Computed values

| Crystal | System | Theory | Remark | ΔE$_{seg}$ for the most stable segregation site, bulk Cu substitutional reference (negative = attractive) [eV] |
|---|---|---|---|---|
| sulfur at the Σ5 (001) twist grain boundary in face-centered cubic copper | 1 solute atom per 0.64 nm² | RPBE | the same calculation in r2SCAN missed its lab check | -0.58 |